First-principles data

GeSi3C3Sn in P3m1, P_Si center (site 2 of 6), x_P = 5.56%
functional: PBEsol
density of states within about 0.4 eV of the Fermi level: 0.197 states/eV per atom

intermetallic Y3Zn2Ga in P4/mmm, V_Zn× center, periodic cell with 24 atoms
functional: LDA
density of states within about 0.4 eV of the Fermi level: 0.875 states/eV per atom

LaYPd4Al2 in P-6m2
functional: HSE06
density of states within about 0.4 eV of the Fermi level: 0.417 states/eV per atom

NbCuAl in I4mm, neutral Cu-on-Nb antisite, 27-atom cell
functional: r2SCAN
density of states within about 0.4 eV of the Fermi level: 0.406 states/eV per atom